ZnInGaO4 [R3m], Si on Zn's site, ordered model, charge +2, no free-carrier scattering, 1e20 defects/cm³, averaged over directions / HSE06 (partly with r²SCAN force constants) + T-matrix and Boltzmann transport (remark: the same calculation in r2SCAN missed its lab check on dopants that give free carriers; the defect's scattering is probably a little low; the real, disordered material conducts heat much less well) / κ_lat at 300 K with the defect modeled as a pure force-constant perturbation: 17.7 W/(m K)
amorphous SiO2 surface at a coverage of 4.1 OH per nm², C atom (in a molecule with no bond to the surface; bonded to 3 H and N; one of 6 alike) of intact adsorbed ZrCp(NMe2)3, at a coverage of 0.69/nm² / PBEsol ΔSCF on r²SCAN+rVV10 geometries (remark: its lab check passed, but had no case like this; one small patch, and a learned potential made the glass; the surface is metastable, as it has a lower form; at best metastable, as a reacted form is lower) / C 1s BE (vs. E_vac of the adsorbate-free surface, one-point calibration to experiment): 291.27 eV